Simulation summary

Within LDA on r2SCAN+rVV10 geometries, a vacuum-separated Hf₀.₅Zr₀.₅O₂ (011) slab containing 8 cation planes and constructed from the non-centrosymmetric orthorhombic structure (space group Pca2_1) (polar axis c, Hf and Zr in alternate planes, at +3% biaxial strain, bare, faces named by its polarization as cut) (remark: not checked against measurements; the film left that phase as it relaxed, and what it became depends on the search) is found to have a (E_slab − N·E_bulk)/(2A), with E_bulk at the same strain as the slab of 1.508 J/m^2, a total energy minus that of the strain-free bulk P21/c structure of 615.3 meV per cation and an electron potential energy in vacuum outside the positive polar surface minus that outside the negative one of 0.00 eV.

Within r2SCAN on r2SCAN+rVV10 geometries, a vacuum-separated ZrO₂ (111) slab containing 5 cation planes and constructed from the non-centrosymmetric orthorhombic structure (space group Pca2_1) (polar axis c, at +3% biaxial strain, bare) (remark: not checked against measurements; includes the effect of the field from its faces' net charge) is found to have a (E_slab − N·E_bulk)/(2A), with E_bulk at the same strain as the slab of 1.377 J/m^2 and a total energy minus that of the strain-free bulk P21/c structure of 515.4 meV per cation.

Within r2SCAN+rVV10, a vacuum-separated HfO₂ (111) slab containing 8 cation planes and constructed from the non-centrosymmetric orthorhombic structure (space group Pca2_1) (polar axis c, with 4 × (O replaced by 2 F) on each face per 45 Å² cell) (remark: not checked against measurements; includes the effect of the field from its faces' net charge) is found to have an excess energy normalised to surface area, averaged over both sides, taking the crystal and free HF and H₂O at 0 K as zero of -0.751 J/m^2, an energy with respect to the bulk monoclinic (P21/c) phase and isolated HF and H₂O molecules at 0 K of -86.8 meV per cation and an E(products) − E(reactants) per O replaced by 2 F when the clean slab reacts with HF and liberates H₂O of -1.845 eV.

Within HSE06 on r2SCAN+rVV10 geometries, a free-standing (10-10) film of 2 cation layers cut from wurtzite (P63mc) ZnO (bare) (remark: not checked against measurements; the film left that phase as it relaxed, and what it became depends on the search) is found to have a slab energy in excess of the bulk crystal divided by the total area of both surfaces of 0.909 J/m^2, a formation energy E_f with respect to bulk wurtzite (P63mc) of 476.7 meV per cation and an absolute electrostatic potential energy difference between the vacuum regions on either side of the slab of 0.00 eV.

a substrate-free film of 6 cation layers cut parallel to (0001) from a wurtzite-type AlN crystal (P63mc) (2×2 cell, with 2 × (F⁻ added on the positive face and H⁺ added on the negative face) per 33 Å² cell) was studied in r2SCAN+rVV10 (remark: not checked against measurements; includes the effect of the field from its faces' net charge), where its surface excess energy per unit area relative to the parent crystal and gaseous HF at 0 K, averaged over both sides equals 0.943 J/m^2, its excess energy over bulk wurtzite (space group P63mc) and isolated HF at 0 K equals 163.5 meV per cation and its HF uptake energy of the bare film, normalised to the number of charge pairs placed on its faces (negative if favourable) equals -6.363 eV.

a substrate-free alpha-Al₂O₃ film (R3̄c corundum) with (101̄0) orientation and 4 layers of cations (indexed on a 4.8 × 4.8 × 13.0 Å cell, bare) was studied in PBEsol on r2SCAN+rVV10 geometries (remark: not checked against measurements; the film left that phase as it relaxed, and what it became depends on the search), where its slab energy in excess of the bulk crystal divided by the total area of both surfaces equals 1.706 J/m^2, its energy relative to the bulk α (corundum, R-3c) phase equals 819.4 meV per cation and its absolute electrostatic potential energy difference between the vacuum regions on either side of the slab equals 0.00 eV.